At the r2SCAN+rVV10 with HSE06 band edges level, a vertical PtTeSe/HfSeS heterostructure of monolayers shows an Ec(PtTeSe) - Ec(HfSeS) of 0.193 eV.
According to r2SCAN+rVV10 with HSE06 band edges, a vertical MoTeSe/MoS2 heterostructure of monolayers has an Ec(MoTeSe) - Ec(MoS2) of -0.0212 eV.
According to r2SCAN+rVV10 with HSE06 band edges, a vertical W0.5Mo0.5S2/ZrSe2 heterostructure of monolayers has an Ec(Mo0.5W0.5S2) - Ec(ZrSe2) of 0.896 eV.
At the r2SCAN+rVV10 with HSE06 band edges level, a vertical PtTeS/ZrSe2 heterostructure of monolayers shows an Ec(PtTeS) - Ec(ZrSe2) of -0.286 eV.
According to r2SCAN+rVV10 with HSE06 band edges, Mo0.5W0.5Te2 on MoTeSe has an Ec(Mo0.5W0.5Te2) - Ec(MoTeSe) of 0.468 eV.
According to r2SCAN+rVV10 with HSE06 band edges, a vertical MoSe2/MgAl2Se4 heterostructure of monolayers has an Ec(MoSe2) - Ec(MgAl2Se4) of -0.519 eV.
At the r2SCAN+rVV10 with HSE06 band edges level, a vertical GaS/Sb2Te3 heterostructure of monolayers shows an Ec(GaS) - Ec(Sb2Te3) of 0.960 eV.
According to r2SCAN+rVV10 with HSE06 band edges, a vertical BN/GeI2 heterostructure of monolayers has an Ec(BN) - Ec(GeI2) of 2.53 eV.
According to r2SCAN+rVV10 with HSE06 band edges, a vertical PbI2/HfSSe heterostructure of monolayers has an Ec(PbI2) - Ec(HfSSe) of 0.541 eV.
According to r2SCAN+rVV10 with HSE06 band edges, a vertical BiOCl/WSe2 heterostructure of monolayers has an Ec(BiOCl) - Ec(WSe2) of -1.15 eV.
At the r2SCAN+rVV10 with HSE06 band edges level, a vertical MoSeTe/MoTeSe heterostructure of monolayers shows an Ec(MoSeTe) - Ec(MoTeSe) of 0.683 eV.
According to r2SCAN+rVV10 with HSE06 band edges, a vertical WSSe/MoTe2 heterostructure of monolayers has an Ec(WSSe) - Ec(MoTe2) of 0.376 eV.
At the r2SCAN+rVV10 with HSE06 band edges level, WSeTe on PtS2 shows an Ec(WSeTe) - Ec(PtS2) of 0.986 eV.
According to r2SCAN+rVV10 with HSE06 band edges, a vertical W0.5Mo0.5S2/PtSSe heterostructure of monolayers has an Ec(Mo0.5W0.5S2) - Ec(PtSSe) of -0.0712 eV.
According to r2SCAN+rVV10 with HSE06 band edges, SnS on WSe2 has an Ec(SnS) - Ec(WSe2) of 0.558 eV.
According to r2SCAN+rVV10 with HSE06 band edges, MoTeSe on WSeTe has an Ec(MoTeSe) - Ec(WSeTe) of -0.916 eV.
At the r2SCAN+rVV10 with HSE06 band edges level, GaS on Bi2Se3 shows an Ec(GaS) - Ec(Bi2Se3) of 1.87 eV.
According to r2SCAN+rVV10 with HSE06 band edges, a vertical BN/CdI2 heterostructure of monolayers has an Ec(BN) - Ec(CdI2) of 2.49 eV.
According to r2SCAN+rVV10 with HSE06 band edges, a vertical PbBi2Te4/In2Se3-up heterostructure of monolayers has an Ec(PbBi2Te4) - Ec(In2Se3-up) of 0.281 eV.
At the r2SCAN+rVV10 with HSE06 band edges level, a vertical HfSe3/Bi2Te3 heterostructure of monolayers shows an Ec(HfSe3) - Ec(Bi2Te3) of 0.338 eV.
According to r2SCAN+rVV10 with HSE06 band edges, a vertical LaOI/PtSe2 heterostructure of monolayers has an Ec(LaOI) - Ec(PtSe2) of 1.58 eV.
According to r2SCAN+rVV10 with HSE06 band edges, a vertical CdBr2/SbI3 heterostructure of monolayers has an Ec(CdBr2) - Ec(SbI3) of 0.501 eV.
At the r2SCAN+rVV10 with HSE06 band edges level, a vertical InSe/GeI2 heterostructure of monolayers shows an Ec(InSe) - Ec(GeI2) of -0.461 eV.
According to r2SCAN+rVV10 with HSE06 band edges, a vertical MoSTe/PtSeTe heterostructure of monolayers has an Ec(MoSTe) - Ec(PtSeTe) of 0.353 eV.
At the r2SCAN+rVV10 with HSE06 band edges level, a vertical MgPSe3/SnS2 heterostructure of monolayers shows an Ec(MgPSe3) - Ec(SnS2) of 1.36 eV.
According to r2SCAN+rVV10 with HSE06 band edges, a vertical BN/Bi2Se3 heterostructure of monolayers has an Ec(BN) - Ec(Bi2Se3) of 4.34 eV.
At the r2SCAN+rVV10 with HSE06 band edges level, a vertical SbI3/MoTe2 heterostructure of monolayers shows an Ec(SbI3) - Ec(MoTe2) of -0.307 eV.
At the r2SCAN+rVV10 with HSE06 band edges level, a vertical Bi2Te2S/InSe heterostructure of monolayers shows an Ec(Bi2Te2S) - Ec(InSe) of -0.873 eV.
According to r2SCAN+rVV10 with HSE06 band edges, a vertical BiOBr/PtTeS heterostructure of monolayers has an Ec(BiOBr) - Ec(PtTeS) of 0.425 eV.
At the r2SCAN+rVV10 with HSE06 band edges level, a vertical W0.5Mo0.5Se2/SnS heterostructure of monolayers shows an Ec(Mo0.5W0.5Se2) - Ec(SnS) of -0.690 eV.
At the r2SCAN+rVV10 with HSE06 band edges level, a vertical ZrS2/WSSe heterostructure of monolayers shows an Ec(ZrS2) - Ec(WSSe) of -1.63 eV.
At the r2SCAN+rVV10 with HSE06 band edges level, a vertical W0.25Mo0.75S2/InSe heterostructure of monolayers shows an Ec(Mo0.75W0.25S2) - Ec(InSe) of -0.0446 eV.